- V3Ni2N (P4132): DFT (r2SCAN) ⟨V_Bader⟩(V) 9.5 Å^3, ⟨V_Bader⟩(Ni) 13.3 Å^3, ⟨V_Bader⟩(N) 9.2 Å^3
- Ni₃OF₅ (Pmn2₁): hybrid DFT (HSE06) max. abs. magnetic moment per Ni atom (within atomic spheres) 1.80 μB, max. abs. magnetic moment per O atom (within atomic spheres) 0.81 μB
- CaScBi (I4/mmm): r2SCAN+rVV10 minimum Sc–Bi interatomic distance 3.14 Å, minimum Ca–Bi interatomic distance 3.27 Å
- Cu₃GeO₄ (Pmn2₁): DFT (r2SCAN) magnetization M 0.12 Bohr magnetons per atom
- MgTiPd₁₄ (P4/mmm): DFT (r2SCAN) plasma frequency 4.11 eV, rms electron group velocity at EF 3.39 ×10⁵ m/s, figure of merit ρ0λ 11.9 ×10⁻¹⁶ Ω m², minimum plasma frequency 3.69 eV, maximum Drude plasma frequency 4.31 eV, resistivity–mean free path product along the best axis 11.1 ×10⁻¹⁶ Ω m²
- LiBa₃Re₂O₉ (P-3m1): DFT (r2SCAN) magnetization M 0.00 Bohr magnetons per atom
- Ag₅GaSn (C2/c): DFT (r2SCAN) E_f 0.03 eV per atom
- Cr₄V₂O₉ (P-3c1): hybrid DFT (HSE06) calculated Eg^dir 2.94 eV